Task: estimate the r²SCAN result for MnCoAs (manganese cobalt arsenide) (Pnma, No. 62).
Answer: E_f -0.29 eV per atom